Task: estimate the r2SCAN+rVV10 result for the Yb3GeO(120) surface in Pnma, orthorhombic.
Answer: surface energy σ 1.17 J m-2

Task: estimate the r2SCAN result for the GaLiSi2N4(100) surface in Pm, monoclinic (remark: may be polar).
Answer: surface energy σ 1.98 J m-2